Computed values

According to LAK on r2SCAN geometries, the nearest metal to an H on metal at an O vacancy holding one H (charge +1) in low-density amorphous InGaZnO4 (5.24 g/cm³) (remark: such values missed their lab check, which had only other elements; a learned potential made the glass; some sites include a lasting rearrangement of the glass) has a size of the quadrupole coupling C_Q of ¹¹⁵In (mean over 4 sites where that is In) of 249 MHz, a size of the quadrupole coupling C_Q of ¹¹⁵In (lowest of 4 sites where that is In) of 203 MHz, a size of the quadrupole coupling C_Q of ¹¹⁵In (highest of 4 sites where that is In) of 312 MHz and a scatter (1σ) of the size of the quadrupole coupling C_Q of ¹¹⁵In (over 4 sites where that is In) of 48 MHz.